Crystal; Case; Theory; Remark; q_Bader of the reacting N atom at the transition state [e]; q_Bader of the reacting H atom at the transition state [e]; q_Bader of the reacting Mo atom at the transition state [e]; q_Bader of the reacting Cl atom at the transition state [e]
amorphous Si3N4, surface groups: 4.3 NH2/nm² + 4.3 NH/nm²; "reaction N-H* + MoO2Cl2 → N-MoO2Cl* + HCl at a full inhibitor layer of 1,2,4-triazole (bound by triazole + NH2* → C2H2N3* + NH3; 3.4 per nm²), less one molecule per cell,, cell footprint 1.16 nm²"; r²SCAN+rVV10; "one patch of a glass that a learned potential made; the slab has a lower form"; -1.67; 0.42; 2.50; -0.56